{"formula": "orthorhombic HfSc3N4", "sg": "Cmmm", "case": "-3% [001] uniaxial strain, lateral dimensions fixed", "xc": "hybrid DFT (HSE06)", "density of states within about 0.2 eV of the Fermi level [states/eV per atom]": 0.110}
{"formula": "orthorhombic Ni3Pt2CoFe2", "sg": "Pmmm", "case": "-2.25% axial strain in the [100] direction", "xc": "DFT (r2SCAN)", "magnetic moment [μB per atom]": 1.40}